Compound & Symmetry & System & Theory & Result \\
\hline
LaSn & Cmcm & +4.5% shear strain between [100] and [010] & SCAN+rVV10 & DOS within ~0.2 eV of E_F 0.750 states/eV per atom; Fermi velocity averaged over the Fermi surface 3.577 10⁵ m/s \\
Mn₃GeTe₄ & I4̄2m, #121 & lattice parameters set to Cu₃GeTe₄ values & r2SCAN+rVV10 & DOS within ~0.2 eV of E_F 0.522 states/eV per atom; spin polarization ratio near the Fermi energy -78.90 %; highest spin moment of any atom 4.135 Bohr magnetons \\
CoLaH₅ & Immm, #71 & - & MS2 & DOS within ~0.2 eV of E_F 0.112 states/eV per atom \\
Ta₂N & P3̄1m, #162 & (0001) in-plane biaxial strain of +1.5%, no out-of-plane cell relaxation & LDA & DOS within ~0.2 eV of E_F 0.358 states/eV per atom; strain energy E_s 12.11 meV atom⁻¹; average in-plane normal stress (+ tensile, − compressive) 9.878 GPa \\